Simulation summary

At the DFT-PBEsol level, Nb5C2N3 (R-3m) (+2.4% (0001) biaxial strain) shows a N(E) within ~0.2 eV of EF of 0.443 states/eV per atom, a strain-induced change in total energy of 18.15 meV atom⁻¹ and a ⟨σ∥⟩ (tension positive) of 11.45 GPa.
According to DFT (LDA), rock-salt HfN (Fm-3m) has a N(E) within ~0.2 eV of EF of 0.311 states/eV per atom and an average Fermi velocity of 10.74 10⁵ m/s.
According to DFT (LDA), TaNb2C3 (P-3m1) (+1.6% (0001) biaxial strain) has a N(E) within ~0.2 eV of EF of 0.355 states/eV per atom.
At the revTPSS level, K2TaBiO6 (P4/mmm) (pressure: 4 GPa) (remark: doubtful) shows a N(E) within ~0.2 eV of EF of 0.082 states/eV per atom.
At the DFT-PBEsol level, TaSnO4 (Cmmm) (at 3 GPa) shows a N(E) within ~0.2 eV of EF of 0.250 states/eV per atom.
At the DFT-PBE level, CuRuMoNi (F-43m) shows a N(E) within ~0.2 eV of EF of 1.109 states/eV per atom and an average Fermi velocity of 2.198 10⁵ m/s.
According to RPBE, TiPd2Zn (P4/mmm) (+3% (001) biaxial strain) has a N(E) within ~0.2 eV of EF of 0.924 states/eV per atom, an average Fermi velocity of 2.859 10⁵ m/s, a strain-induced change in total energy of 17.66 meV atom⁻¹ and a ⟨σ∥⟩ (tension positive) of 6.031 GPa.
At the DFT-r2SCAN level, NiCu3 (Cmmm) (pressure: 6 GPa) shows a N(E) within ~0.2 eV of EF of 0.467 states/eV per atom and an average Fermi velocity of 5.926 10⁵ m/s.
According to DFT-PBEsol, LiCrRu2 (Fm-3m) has a N(E) within ~0.2 eV of EF of 0.800 states/eV per atom and an average Fermi velocity of 3.535 10⁵ m/s.
According to DFT (LDA), ZrTaN2 (P-6m2) (pressure: 2 GPa) has a N(E) within ~0.2 eV of EF of 0.358 states/eV per atom and an average Fermi velocity of 4.561 10⁵ m/s.
At the PBEsol+U level, Bi2FeScO6 (P4/mmm) shows a N(E) within ~0.2 eV of EF of 0.492 states/eV per atom, a DOS spin polarization near EF of -76.80 % and a maximum local spin moment of 2.063 μ_B.
At the rSCAN level, NbS (P-6m2) shows a N(E) within ~0.2 eV of EF of 0.610 states/eV per atom and an average Fermi velocity of 5.797 10⁵ m/s.
At the DFT (LDA) level, Ge3Sn2C3 (P3m1) (+1.2% axial strain in the [0001] direction) shows a N(E) within ~0.2 eV of EF of 0.319 states/eV per atom.
According to SCAN, Li3Zn (Fm-3m) has a N(E) within ~0.2 eV of EF of 0.438 states/eV per atom and an average Fermi velocity of 7.736 10⁵ m/s.
At the DFT-r2SCAN level, VSiC2 (P63mc) (-2.25% uniaxial strain along [1-100]) shows a N(E) within ~0.2 eV of EF of 0.468 states/eV per atom, a strain-induced change in total energy of 6.335 meV atom⁻¹ and a tension-positive uniaxial stress of -8.179 GPa.
According to DFT-PBEsol, RuCo2Si6 (Immm) (at 5 GPa) has a N(E) within ~0.2 eV of EF of 0.428 states/eV per atom.
At the DFT-PBE level, Zr3TiN4 (R-3m) shows a N(E) within ~0.2 eV of EF of 0.357 states/eV per atom.
At the DFT (LDA) level, ScTaGe4 (F222) (ε = +1.6% along [100], all other strain components zero) shows a N(E) within ~0.2 eV of EF of 0.360 states/eV per atom.
According to r2SCAN+rVV10, NiCo2S4 (C2/m) has a N(E) within ~0.2 eV of EF of 0.477 states/eV per atom.
According to DFT-PBE, CSi3 (P-4m2) (remark: doubtful) has a N(E) within ~0.2 eV of EF of 0.124 states/eV per atom.
At the DFT (LDA) level, VMoCSi (P3m1) shows a N(E) within ~0.2 eV of EF of 0.754 states/eV per atom and an average Fermi velocity of 2.488 10⁵ m/s.
According to DFT-r2SCAN, Ta4OsFe2Ir (R-3m) (-1.2% axial strain in the [0001] direction) has a N(E) within ~0.2 eV of EF of 0.617 states/eV per atom, a DOS spin polarization near EF of 37.54 %, a maximum local spin moment of 2.126 μ_B, a strain-induced change in total energy of 1.814 meV atom⁻¹ and a tension-positive uniaxial stress of -3.142 GPa.
According to DFT-PBE, rock salt ScAs (Fm-3m) has a N(E) within ~0.2 eV of EF of 0.136 states/eV per atom.
At the DFT-r2SCAN level, CoNiAu2Sn4 (C2/m) (-3% biaxial strain in the (001) plane) shows a N(E) within ~0.2 eV of EF of 0.436 states/eV per atom, a strain-induced change in total energy of 17.20 meV atom⁻¹ and a ⟨σ∥⟩ (tension positive) of -4.756 GPa.